First-principles data

NaBeH3 (space group P212121, orthorhombic), start: r²SCAN; G0W0@r2SCAN; least direct gap by G0W0 from r2SCAN 8.38 eV; excess of the least direct gap over the band gap by G0W0 from r2SCAN 0.18 eV